Relaxed structures from a DFT study of Sc on Ta's site at the ⟨100⟩ edge dislocation in Ta (Im-3m)

They can include metastable forms and reference structures, such as a clean host or a free molecule. Learned potentials proposed many of the starting structures, and made any amorphous part.

The defect in the dipole's cell (ScTa407), relaxed in PBEsol with the first 198 atoms held:
408
Lattice="28.0768 0 0 0.112 27.8346 2.3206 0 0 9.2825" pbc="T T T"
Ta 1.74 1.215 2.318
Ta 12.309 1.242 2.318
Ta 5.327 1.472 2.318
Ta 8.729 1.502 2.318
Ta 17.715 3.101 2.318
Ta 21.093 3.052 2.319
Ta 24.468 3.122 2.318
Ta 14.313 3.249 2.318
Ta 27.883 3.274 2.318
Ta 3.347 3.497 2.319
Ta 10.697 3.538 2.317
Ta 7.019 3.828 2.317
Ta 16.106 5.436 2.319
Ta 19.435 5.353 2.319
Ta 22.764 5.365 2.319
Ta 26.097 5.458 2.318
Ta 1.37 5.593 2.318
Ta 12.763 5.572 2.317
Ta 4.778 5.749 2.321
Ta 9.258 5.774 2.313
Ta 17.836 7.697 2.318
Ta 21.106 7.659 2.319
Ta 24.381 7.711 2.319
Ta 14.589 7.81 2.318
Ta 27.636 7.831 2.318
Ta 2.739 8.019 2.319
Ta 11.427 8.005 2.315
Ta 5.71 8.284 2.317
Ta 8.484 8.375 2.315
Ta 0.963 10.323 2.319
Ta 13.211 10.316 2.317
Ta 4.005 10.595 2.318
Ta 10.188 10.617 2.316
Ta 7.082 10.804 2.316
Ta 5.515 13.109 2.318
Ta 8.672 13.114 2.316
Ta 3.933 15.4 2.317
Ta 10.266 15.406 2.318
Ta 7.101 15.495 2.317
Ta 5.497 17.825 2.317
Ta 8.721 17.83 2.318
Ta 7.118 20.176 2.318
Ta 5.461 22.47 2.318
Ta 8.789 22.482 2.318
Ta 3.756 24.713 2.319
Ta 10.51 24.734 2.319
Ta 7.131 24.783 2.318
Ta 1.984 26.882 2.318
Ta 12.273 26.921 2.318
Ta 5.442 27.041 2.318
Ta 8.841 27.06 2.318
Ta 14.161 1.058 4.639
Ta 28.016 1.079 4.639
Ta 3.553 1.359 4.638
Ta 10.469 1.425 4.638
Ta 7.043 1.525 4.638
Ta 19.401 3.06 4.639
Ta 22.783 3.075 4.639
Ta 16.023 3.164 4.639
Ta 26.164 3.188 4.639
Ta 1.551 3.376 4.639
Ta 12.562 3.352 4.638
Ta 5.207 3.688 4.639
Ta 8.789 3.801 4.638
Ta 21.1 5.344 4.639
Ta 17.769 5.387 4.64
Ta 24.431 5.407 4.639
Ta 14.436 5.5 4.639
Ta 27.765 5.52 4.638
Ta 11.097 5.629 4.637
Ta 3.053 5.663 4.64
Ta 6.778 5.936 4.645
Ta 16.206 7.748 4.639
Ta 19.47 7.666 4.639
Ta 22.744 7.674 4.64
Ta 26.014 7.767 4.639
Ta 1.161 7.909 4.639
Ta 12.992 7.902 4.637
Ta 4.266 8.111 4.638
Ta 9.918 8.076 4.635
Ta 7.119 8.6 4.637
Ta 2.487 10.444 4.639
Ta 11.692 10.442 4.636
Ta 5.509 10.768 4.638
Ta 8.679 10.779 4.637
Ta 3.943 13.016 4.638
Ta 10.246 13.026 4.637
Ta 7.096 13.143 4.637
Ta 5.514 15.464 4.637
Ta 8.687 15.472 4.638
Ta 7.109 17.841 4.638
Ta 5.48 20.161 4.638
Ta 8.754 20.169 4.639
Ta 7.124 22.491 4.639
Ta 5.441 24.76 4.639
Ta 8.823 24.775 4.639
Ta 3.726 26.98 4.638
Ta 10.546 27.007 4.639
Ta 7.143 27.07 4.639
Ta 1.74 1.215 6.959
Ta 12.309 1.242 6.959
Ta 5.327 1.472 6.959
Ta 8.729 1.501 6.959
Ta 17.715 3.101 6.96
Ta 21.093 3.052 6.96
Ta 24.468 3.122 6.959
Ta 14.313 3.249 6.96
Ta 27.883 3.274 6.959
Ta 3.347 3.497 6.96
Ta 10.697 3.538 6.958
Ta 7.019 3.828 6.959
Ta 16.106 5.436 6.96
Ta 19.435 5.353 6.96
Ta 22.764 5.365 6.96
Ta 26.097 5.458 6.959
Ta 1.37 5.593 6.959
Ta 12.763 5.572 6.958
Ta 4.778 5.749 6.962
Ta 9.258 5.774 6.954
Ta 17.836 7.697 6.96
Ta 21.106 7.659 6.961
Ta 24.381 7.711 6.96
Ta 14.589 7.81 6.959
Ta 27.636 7.831 6.959
Ta 2.739 8.019 6.96
Ta 11.427 8.005 6.956
Ta 5.71 8.284 6.958
Ta 8.484 8.375 6.956
Ta 0.963 10.323 6.96
Ta 13.211 10.316 6.958
Ta 4.005 10.595 6.959
Ta 10.188 10.617 6.957
Ta 7.082 10.804 6.958
Ta 5.515 13.109 6.959
Ta 8.672 13.114 6.957
Ta 3.933 15.4 6.958
Ta 10.266 15.406 6.959
Ta 7.101 15.495 6.958
Ta 5.497 17.825 6.958
Ta 8.721 17.83 6.959
Ta 7.118 20.176 6.959
Ta 5.461 22.47 6.96
Ta 8.789 22.482 6.959
Ta 3.756 24.713 6.96
Ta 10.51 24.734 6.96
Ta 7.131 24.783 6.959
Ta 1.984 26.882 6.959
Ta 12.273 26.921 6.959
Ta 5.442 27.041 6.959
Ta 8.841 27.06 6.96
Ta 14.162 1.058 9.28
Ta 28.016 1.079 9.28
Ta 3.553 1.359 9.279
Ta 10.469 1.425 9.279
Ta 7.043 1.525 9.279
Ta 19.401 3.06 9.28
Ta 22.783 3.075 9.28
Ta 16.023 3.164 9.28
Ta 26.164 3.188 9.28
Ta 1.551 3.376 9.28
Ta 12.562 3.352 9.279
Ta 5.206 3.688 9.28
Ta 8.789 3.801 9.279
Ta 21.1 5.343 9.28
Ta 17.769 5.387 9.281
Ta 24.431 5.407 9.279
Ta 14.436 5.5 9.28
Ta 27.765 5.52 9.279
Ta 11.097 5.629 9.277
Ta 3.053 5.663 9.281
Ta 6.778 5.936 9.285
Ta 16.206 7.748 9.28
Ta 19.47 7.666 9.28
Ta 22.744 7.674 9.281
Ta 26.014 7.767 9.28
Ta 1.161 7.909 9.28
Ta 12.992 7.902 9.277
Ta 4.266 8.111 9.279
Ta 9.918 8.076 9.276
Ta 7.119 8.6 9.277
Ta 2.487 10.444 9.28
Ta 11.692 10.442 9.277
Ta 5.509 10.768 9.279
Ta 8.679 10.779 9.277
Ta 3.943 13.016 9.279
Ta 10.246 13.026 9.278
Ta 7.096 13.143 9.278
Ta 5.514 15.464 9.278
Ta 8.687 15.472 9.279
Ta 7.109 17.841 9.278
Ta 5.48 20.161 9.279
Ta 8.754 20.169 9.28
Ta 7.125 22.491 9.279
Ta 5.441 24.76 9.28
Ta 8.823 24.775 9.28
Ta 3.726 26.98 9.279
Ta 10.546 27.007 9.279
Ta 7.143 27.07 9.279
Ta 19.381 0.781 2.319
Ta 22.788 0.797 2.319
Ta 15.943 0.918 2.319
Ta 26.242 0.952 2.319
Ta 19.503 10.003 2.319
Ta 22.728 10.008 2.32
Ta 16.315 10.115 2.317
Ta 25.923 10.126 2.32
Ta 21.124 12.335 2.321
Ta 17.957 12.423 2.32
Ta 24.293 12.433 2.321
Ta 14.85 12.635 2.317
Ta 27.405 12.642 2.317
Ta 2.405 12.882 2.317
Ta 11.785 12.89 2.317
Ta 19.55 14.713 2.319
Ta 22.711 14.723 2.319
Ta 16.435 14.939 2.32
Ta 25.822 14.954 2.321
Ta 0.82 15.197 2.318
Ta 13.371 15.199 2.318
Ta 21.142 17.026 2.325
Ta 18.04 17.205 2.317
Ta 24.213 17.24 2.319
Ta 15.012 17.516 2.317
Ta 27.256 17.515 2.315
Ta 2.301 17.709 2.317
Ta 11.907 17.72 2.319
Ta 19.736 19.445 2.327
Ta 16.805 19.82 2.318
Ta 25.474 19.818 2.314
Ta 0.583 20.005 2.318
Ta 13.642 20.025 2.318
Ta 3.842 20.124 2.318
Ta 10.391 20.139 2.318
Ta 19.009 22.045 2.336
Ta 23.397 22.08 2.286
Ta 26.842 22.24 2.319
Ta 15.48 22.26 2.313
Ta 2.125 22.377 2.319
Ta 12.125 22.399 2.317
Ta 21.194 24.034 2.325
Ta 17.543 24.291 2.322
Ta 24.855 24.327 2.315
Ta 0.336 24.558 2.319
Ta 13.922 24.581 2.316
Ta 19.488 26.352 2.323
Ta 22.899 26.372 2.319
Ta 15.916 26.588 2.319
Ta 26.479 26.614 2.316
Ta 22.505 19.546 2.359
Ta 17.671 0.833 4.638
Ta 21.084 0.773 4.637
Ta 24.502 0.857 4.64
Ta 17.902 10.044 4.639
Ta 21.115 9.993 4.641
Ta 24.332 10.056 4.641
Ta 14.749 10.206 4.638
Ta 27.496 10.216 4.64
Ta 19.536 12.36 4.641
Ta 22.713 12.369 4.641
Ta 16.392 12.515 4.639
Ta 25.86 12.527 4.64
Ta 0.868 12.762 4.639
Ta 13.314 12.758 4.638
Ta 21.129 14.682 4.641
Ta 17.978 14.799 4.641
Ta 24.28 14.816 4.64
Ta 14.906 15.072 4.64
Ta 27.359 15.074 4.639
Ta 2.367 15.311 4.638
Ta 11.828 15.317 4.639
Ta 19.539 17.042 4.642
Ta 22.712 17.065 4.641
Ta 16.527 17.379 4.642
Ta 25.74 17.384 4.639
Ta 0.726 17.622 4.638
Ta 13.476 17.629 4.64
Ta 3.892 17.781 4.637
Ta 10.323 17.791 4.639
Ta 21.08 19.239 4.644
Ta 18.291 19.728 4.644
Ta 23.959 19.719 4.639
Ta 15.236 19.932 4.642
Ta 27.055 19.929 4.638
Ta 2.205 20.07 4.639
Ta 12.024 20.089 4.639
Ta 21.444 21.91 4.631
Ta 17.148 22.2 4.641
Ta 25.143 22.178 4.637
Ta 0.45 22.315 4.639
Ta 13.798 22.334 4.639
Ta 3.791 22.427 4.639
Ta 10.458 22.449 4.638
Ta 19.433 24.052 4.639
Ta 23.015 24.149 4.639
Ta 15.674 24.475 4.639
Ta 26.658 24.454 4.638
Ta 2.057 24.646 4.639
Ta 12.206 24.668 4.639
Ta 21.184 26.321 4.64
Ta 17.745 26.42 4.64
Ta 24.671 26.475 4.639
Ta 0.203 26.753 4.638
Ta 14.065 26.771 4.638
Ta 22.506 19.546 6.925
Ta 19.007 22.045 6.949
Ta 19.383 0.783 6.96
Ta 22.786 0.797 6.96
Ta 15.942 0.919 6.96
Ta 26.24 0.951 6.96
Ta 19.503 10.003 6.961
Ta 22.728 10.008 6.961
Ta 16.315 10.114 6.959
Ta 25.922 10.126 6.961
Ta 21.124 12.335 6.961
Ta 17.957 12.423 6.959
Ta 24.293 12.433 6.96
Ta 14.85 12.635 6.96
Ta 27.405 12.642 6.961
Ta 2.405 12.882 6.959
Ta 11.785 12.89 6.958
Ta 19.551 14.713 6.964
Ta 22.712 14.722 6.962
Ta 16.435 14.939 6.961
Ta 25.822 14.954 6.958
Ta 0.821 15.197 6.96
Ta 13.371 15.199 6.96
Ta 21.143 17.026 6.958
Ta 18.04 17.205 6.966
Ta 24.213 17.24 6.96
Ta 15.013 17.516 6.964
Ta 27.256 17.515 6.962
Ta 2.302 17.709 6.958
Ta 11.908 17.72 6.961
Ta 19.737 19.445 6.963
Ta 16.806 19.819 6.968
Ta 25.474 19.818 6.962
Ta 0.583 20.005 6.96
Ta 13.642 20.025 6.962
Ta 3.842 20.124 6.959
Ta 10.391 20.14 6.96
Ta 23.399 22.081 6.983
Ta 26.843 22.24 6.959
Ta 15.48 22.259 6.967
Ta 2.124 22.377 6.96
Ta 12.125 22.399 6.96
Ta 21.194 24.033 6.954
Ta 17.543 24.291 6.957
Ta 24.856 24.327 6.961
Ta 0.336 24.558 6.959
Ta 13.922 24.581 6.961
Ta 19.488 26.352 6.956
Ta 22.899 26.372 6.961
Ta 15.916 26.589 6.96
Ta 26.479 26.613 6.961
Ta 17.671 0.833 9.282
Ta 21.084 0.773 9.284
Ta 24.502 0.857 9.281
Ta 17.901 10.044 9.28
Ta 21.116 9.992 9.282
Ta 24.332 10.055 9.282
Ta 14.749 10.206 9.28
Ta 27.495 10.217 9.281
Ta 19.538 12.359 9.282
Ta 22.711 12.367 9.283
Ta 16.394 12.517 9.28
Ta 25.859 12.527 9.281
Ta 0.868 12.761 9.28
Ta 13.312 12.757 9.279
Ta 21.13 14.676 9.282
Ta 17.978 14.798 9.282
Ta 24.285 14.811 9.281
Ta 14.905 15.073 9.281
Ta 27.359 15.078 9.281
Ta 2.367 15.311 9.279
Ta 11.827 15.316 9.28
Ta 19.548 17.034 9.282
Ta 22.727 17.041 9.282
Ta 16.535 17.383 9.283
Ta 25.725 17.396 9.28
Ta 0.726 17.621 9.279
Ta 13.475 17.628 9.281
Ta 3.894 17.78 9.278
Ta 10.322 17.791 9.28
Sc 21.14 19.259 9.285
Ta 18.316 19.716 9.285
Ta 23.945 19.725 9.281
Ta 15.24 19.934 9.283
Ta 27.06 19.924 9.279
Ta 2.207 20.069 9.28
Ta 12.023 20.089 9.28
Ta 21.247 21.977 9.268
Ta 17.183 22.189 9.282
Ta 25.166 22.171 9.279
Ta 0.454 22.313 9.281
Ta 13.801 22.335 9.28
Ta 3.792 22.427 9.28
Ta 10.458 22.449 9.279
Ta 19.412 24.094 9.281
Ta 22.979 24.139 9.28
Ta 15.694 24.465 9.281
Ta 26.667 24.456 9.28
Ta 2.059 24.645 9.28
Ta 12.206 24.668 9.28
Ta 21.186 26.337 9.281
Ta 17.74 26.432 9.281
Ta 24.666 26.467 9.281
Ta 0.206 26.752 9.279
Ta 14.07 26.768 9.28

The defect in the dipole's cell (ScTa407), relaxed in PBEsol with the first 194 atoms held:
408
Lattice="28.0768 0 0 0.112 27.8346 2.3206 0 0 9.2825" pbc="T T T"
Ta 19.383 0.775 2.318
Ta 22.782 0.793 2.319
Ta 15.951 0.914 2.319
Ta 26.24 0.953 2.319
Ta 17.715 3.101 2.318
Ta 21.093 3.052 2.319
Ta 24.468 3.122 2.318
Ta 14.313 3.249 2.318
Ta 27.883 3.274 2.318
Ta 3.347 3.497 2.319
Ta 10.697 3.538 2.317
Ta 7.019 3.828 2.317
Ta 16.106 5.436 2.319
Ta 19.435 5.353 2.319
Ta 22.764 5.365 2.319
Ta 26.097 5.458 2.318
Ta 1.37 5.593 2.318
Ta 12.763 5.572 2.317
Ta 4.778 5.749 2.321
Ta 9.258 5.774 2.313
Ta 17.836 7.697 2.318
Ta 21.106 7.659 2.319
Ta 24.381 7.711 2.319
Ta 14.589 7.81 2.318
Ta 27.636 7.831 2.318
Ta 2.739 8.019 2.319
Ta 11.427 8.005 2.315
Ta 5.71 8.284 2.317
Ta 8.484 8.375 2.315
Ta 19.503 10.005 2.319
Ta 22.727 10.01 2.32
Ta 16.317 10.117 2.317
Ta 25.921 10.127 2.32
Ta 0.963 10.323 2.319
Ta 13.211 10.316 2.317
Ta 21.123 12.34 2.32
Ta 17.958 12.429 2.319
Ta 24.292 12.435 2.32
Ta 19.552 14.721 2.321
Ta 22.71 14.726 2.319
Ta 21.143 17.031 2.32
Ta 19.74 19.46 2.322
Ta 22.514 19.551 2.32
Ta 18.967 22.061 2.325
Ta 23.446 22.086 2.318
Ta 21.206 24.007 2.319
Ta 19.495 26.333 2.319
Ta 22.897 26.362 2.319
Ta 17.678 0.828 4.639
Ta 21.081 0.765 4.639
Ta 24.498 0.855 4.64
Ta 19.401 3.06 4.639
Ta 22.783 3.075 4.639
Ta 16.023 3.164 4.639
Ta 26.164 3.188 4.639
Ta 1.551 3.376 4.639
Ta 12.562 3.352 4.638
Ta 5.207 3.688 4.639
Ta 8.789 3.801 4.638
Ta 21.1 5.344 4.639
Ta 17.769 5.387 4.64
Ta 24.431 5.407 4.639
Ta 14.436 5.5 4.639
Ta 27.765 5.52 4.638
Ta 11.097 5.629 4.637
Ta 3.053 5.663 4.64
Ta 6.778 5.936 4.645
Ta 16.206 7.748 4.639
Ta 19.47 7.666 4.639
Ta 22.744 7.674 4.64
Ta 26.014 7.767 4.639
Ta 1.161 7.909 4.639
Ta 12.992 7.902 4.637
Ta 4.266 8.111 4.638
Ta 9.918 8.076 4.635
Ta 7.119 8.6 4.637
Ta 17.903 10.046 4.639
Ta 21.115 9.994 4.641
Ta 24.33 10.056 4.641
Ta 14.75 10.207 4.638
Ta 27.495 10.216 4.64
Ta 19.537 12.363 4.64
Ta 22.71 12.371 4.641
Ta 16.396 12.52 4.639
Ta 25.858 12.526 4.64
Ta 21.129 14.691 4.641
Ta 17.979 14.809 4.641
Ta 24.281 14.818 4.64
Ta 19.545 17.056 4.641
Ta 22.715 17.067 4.64
Ta 21.105 19.235 4.641
Ta 21.446 21.899 4.638
Ta 19.435 24.034 4.64
Ta 23.018 24.146 4.639
Ta 21.181 26.31 4.64
Ta 17.755 26.41 4.64
Ta 24.671 26.476 4.64
Ta 19.383 0.775 6.96
Ta 22.782 0.793 6.96
Ta 15.951 0.914 6.96
Ta 26.24 0.953 6.96
Ta 17.715 3.101 6.96
Ta 21.093 3.052 6.96
Ta 24.468 3.122 6.959
Ta 14.313 3.249 6.96
Ta 27.883 3.274 6.959
Ta 3.347 3.497 6.96
Ta 10.697 3.538 6.958
Ta 7.019 3.828 6.959
Ta 16.106 5.436 6.96
Ta 19.435 5.353 6.96
Ta 22.764 5.365 6.96
Ta 26.097 5.458 6.959
Ta 1.37 5.593 6.959
Ta 12.763 5.572 6.958
Ta 4.778 5.749 6.962
Ta 9.258 5.774 6.954
Ta 17.836 7.697 6.96
Ta 21.106 7.659 6.961
Ta 24.381 7.711 6.96
Ta 14.589 7.81 6.959
Ta 27.636 7.831 6.959
Ta 2.739 8.019 6.96
Ta 11.427 8.005 6.956
Ta 5.71 8.284 6.958
Ta 8.484 8.375 6.956
Ta 19.503 10.005 6.96
Ta 22.727 10.01 6.962
Ta 16.317 10.117 6.959
Ta 25.921 10.127 6.961
Ta 0.963 10.323 6.96
Ta 13.211 10.316 6.958
Ta 21.123 12.34 6.962
Ta 17.958 12.429 6.96
Ta 24.292 12.435 6.961
Ta 19.552 14.721 6.962
Ta 22.71 14.726 6.961
Ta 21.143 17.031 6.961
Ta 19.741 19.461 6.963
Ta 22.515 19.551 6.961
Ta 18.966 22.062 6.966
Ta 23.446 22.086 6.959
Ta 21.206 24.007 6.961
Ta 19.495 26.333 6.96
Ta 22.897 26.362 6.96
Ta 17.678 0.828 9.28
Ta 21.081 0.765 9.28
Ta 24.498 0.855 9.281
Ta 19.401 3.06 9.28
Ta 22.783 3.075 9.28
Ta 16.023 3.164 9.28
Ta 26.164 3.188 9.28
Ta 1.551 3.376 9.28
Ta 12.562 3.352 9.279
Ta 5.206 3.688 9.28
Ta 8.789 3.801 9.279
Ta 21.1 5.343 9.28
Ta 17.769 5.387 9.281
Ta 24.431 5.407 9.279
Ta 14.436 5.5 9.28
Ta 27.765 5.52 9.279
Ta 11.097 5.629 9.277
Ta 3.053 5.663 9.281
Ta 6.778 5.936 9.285
Ta 16.206 7.748 9.28
Ta 19.47 7.666 9.28
Ta 22.744 7.674 9.281
Ta 26.014 7.767 9.28
Ta 1.161 7.909 9.28
Ta 12.992 7.902 9.277
Ta 4.266 8.111 9.279
Ta 9.918 8.076 9.276
Ta 7.119 8.6 9.277
Ta 17.903 10.046 9.279
Ta 21.115 9.994 9.281
Ta 24.33 10.056 9.282
Ta 14.75 10.207 9.279
Ta 27.495 10.216 9.28
Ta 19.537 12.363 9.281
Ta 22.71 12.371 9.282
Ta 16.395 12.52 9.279
Ta 25.858 12.526 9.28
Ta 21.129 14.691 9.282
Ta 17.979 14.809 9.282
Ta 24.282 14.818 9.281
Ta 19.545 17.056 9.282
Ta 22.715 17.067 9.281
Ta 21.105 19.235 9.282
Ta 21.447 21.899 9.277
Ta 19.435 24.034 9.281
Ta 23.018 24.146 9.28
Ta 21.181 26.31 9.28
Ta 17.755 26.41 9.281
Ta 24.671 26.476 9.281
Ta 1.739 1.216 2.318
Ta 12.31 1.244 2.317
Ta 5.327 1.475 2.318
Ta 8.73 1.504 2.318
Ta 4.004 10.595 2.318
Ta 10.188 10.617 2.317
Ta 7.081 10.803 2.317
Ta 14.853 12.636 2.318
Ta 27.403 12.64 2.319
Ta 2.402 12.88 2.318
Ta 11.788 12.888 2.317
Ta 5.513 13.108 2.318
Ta 8.672 13.114 2.316
Ta 16.439 14.944 2.32
Ta 25.819 14.952 2.319
Ta 0.816 15.19 2.318
Ta 13.378 15.194 2.319
Ta 3.929 15.395 2.317
Ta 10.269 15.401 2.318
Ta 7.1 15.485 2.317
Ta 18.037 17.218 2.32
Ta 24.219 17.24 2.319
Ta 15.017 17.518 2.32
Ta 27.257 17.511 2.318
Ta 2.296 17.699 2.318
Ta 11.914 17.709 2.319
Ta 5.496 17.821 2.316
Ta 8.721 17.826 2.317
Ta 16.798 19.829 2.322
Ta 25.485 19.816 2.319
Ta 0.585 20.004 2.319
Ta 13.64 20.025 2.319
Ta 3.826 20.12 2.319
Ta 10.406 20.134 2.318
Ta 7.118 20.175 2.317
Ta 26.85 22.242 2.319
Ta 15.465 22.264 2.32
Ta 2.12 22.384 2.32
Ta 12.126 22.406 2.318
Ta 5.46 22.47 2.319
Ta 8.79 22.482 2.318
Ta 17.529 24.297 2.319
Ta 24.875 24.338 2.318
Ta 0.335 24.564 2.318
Ta 13.918 24.589 2.318
Ta 3.752 24.717 2.319
Ta 10.515 24.738 2.318
Ta 7.132 24.79 2.318
Ta 15.918 26.594 2.319
Ta 26.482 26.621 2.319
Ta 1.982 26.885 2.318
Ta 12.277 26.925 2.318
Ta 5.443 27.039 2.317
Ta 8.84 27.057 2.318
Ta 14.162 1.06 4.639
Ta 28.015 1.08 4.639
Ta 3.551 1.358 4.638
Ta 10.472 1.424 4.638
Ta 7.043 1.526 4.638
Ta 2.487 10.444 4.64
Ta 11.692 10.441 4.636
Ta 5.508 10.766 4.638
Ta 8.68 10.777 4.637
Ta 0.865 12.759 4.639
Ta 13.316 12.757 4.639
Ta 3.942 13.016 4.638
Ta 10.246 13.026 4.636
Ta 7.096 13.139 4.636
Ta 14.912 15.076 4.64
Ta 27.354 15.073 4.639
Ta 2.362 15.306 4.635
Ta 11.834 15.313 4.636
Ta 5.513 15.461 4.636
Ta 8.688 15.469 4.638
Ta 16.534 17.393 4.642
Ta 25.735 17.39 4.639
Ta 0.726 17.616 4.639
Ta 13.477 17.626 4.64
Ta 3.889 17.772 4.634
Ta 7.11 17.84 4.642
Ta 10.325 17.782 4.637
Ta 23.956 19.724 4.64
Ta 18.308 19.759 4.643
Ta 15.232 19.933 4.642
Ta 27.063 19.924 4.64
Ta 2.209 20.067 4.639
Ta 12.019 20.086 4.639
Ta 5.449 20.162 4.591
Ta 8.786 20.17 4.589
Ta 17.129 22.205 4.642
Ta 25.17 22.171 4.639
Ta 0.455 22.316 4.64
Ta 13.792 22.336 4.639
Ta 3.786 22.433 4.636
Ta 7.125 22.49 4.645
Ta 10.463 22.454 4.633
Ta 15.666 24.483 4.64
Ta 26.67 24.459 4.639
Ta 2.055 24.648 4.636
Ta 12.208 24.673 4.636
Ta 5.442 24.76 4.637
Ta 8.824 24.774 4.637
Ta 0.205 26.757 4.639
Ta 14.066 26.778 4.639
Ta 3.728 26.982 4.636
Ta 10.546 27.009 4.636
Ta 7.143 27.073 4.638
Ta 1.738 1.216 6.959
Ta 12.31 1.243 6.959
Ta 5.327 1.475 6.959
Ta 8.73 1.504 6.959
Ta 4.004 10.595 6.96
Ta 10.189 10.617 6.958
Ta 7.082 10.801 6.958
Ta 14.852 12.636 6.959
Ta 27.403 12.64 6.96
Ta 2.403 12.881 6.959
Ta 11.787 12.89 6.958
Ta 5.516 13.104 6.959
Ta 8.67 13.109 6.958
Ta 16.439 14.945 6.961
Ta 25.819 14.952 6.96
Ta 0.817 15.193 6.959
Ta 13.375 15.198 6.96
Ta 3.924 15.386 6.958
Ta 10.275 15.392 6.959
Ta 7.101 15.482 6.958
Ta 18.037 17.218 6.962
Ta 24.219 17.239 6.96
Ta 15.013 17.519 6.961
Ta 27.261 17.511 6.96
Ta 2.303 17.707 6.959
Ta 11.908 17.718 6.961
Ta 5.467 17.777 6.958
Ta 8.751 17.779 6.96
Ta 16.797 19.829 6.964
Ta 25.486 19.815 6.959
Ta 0.584 20.002 6.961
Ta 13.641 20.024 6.961
Ta 3.849 20.123 6.959
Ta 10.383 20.137 6.96
Sc 7.119 20.183 6.958
Ta 26.854 22.241 6.96
Ta 15.461 22.262 6.961
Ta 2.125 22.378 6.961
Ta 12.121 22.401 6.959
Ta 5.418 22.525 6.96
Ta 8.832 22.536 6.959
Ta 17.526 24.297 6.961
Ta 24.876 24.337 6.959
Ta 0.339 24.561 6.96
Ta 13.915 24.586 6.959
Ta 3.745 24.726 6.96
Ta 10.522 24.747 6.96
Ta 7.132 24.789 6.96
Ta 15.917 26.593 6.96
Ta 26.483 26.62 6.96
Ta 1.982 26.883 6.959
Ta 12.276 26.922 6.959
Ta 5.445 27.048 6.959
Ta 8.839 27.066 6.96
Ta 14.163 1.06 9.28
Ta 28.015 1.08 9.281
Ta 3.553 1.36 9.28
Ta 10.47 1.426 9.279
Ta 7.043 1.526 9.28
Ta 2.487 10.444 9.281
Ta 11.692 10.441 9.278
Ta 5.508 10.766 9.28
Ta 8.68 10.777 9.279
Ta 0.865 12.759 9.28
Ta 13.316 12.757 9.279
Ta 3.942 13.016 9.28
Ta 10.246 13.026 9.279
Ta 7.095 13.139 9.28
Ta 14.912 15.076 9.28
Ta 27.354 15.074 9.28
Ta 2.362 15.306 9.283
Ta 11.834 15.313 9.284
Ta 5.513 15.461 9.279
Ta 8.688 15.469 9.28
Ta 16.533 17.393 9.283
Ta 25.735 17.391 9.28
Ta 0.726 17.617 9.279
Ta 13.478 17.626 9.281
Ta 3.889 17.772 9.281
Ta 7.109 17.84 9.274
Ta 10.326 17.782 9.284
Ta 23.957 19.724 9.28
Ta 18.308 19.758 9.283
Ta 15.233 19.933 9.282
Ta 27.063 19.925 9.28
Ta 2.21 20.068 9.281
Ta 12.019 20.086 9.28
Ta 5.448 20.162 9.327
Ta 8.785 20.169 9.326
Ta 17.129 22.205 9.283
Ta 25.17 22.171 9.28
Ta 0.456 22.316 9.281
Ta 13.792 22.336 9.28
Ta 3.787 22.433 9.285
Ta 7.124 22.49 9.273
Ta 10.464 22.454 9.284
Ta 15.666 24.483 9.281
Ta 26.67 24.459 9.28
Ta 2.055 24.649 9.283
Ta 12.208 24.672 9.283
Ta 5.442 24.76 9.282
Ta 8.824 24.774 9.282
Ta 0.205 26.757 9.279
Ta 14.066 26.778 9.28
Ta 3.728 26.982 9.281
Ta 10.546 27.009 9.282
Ta 7.144 27.073 9.281
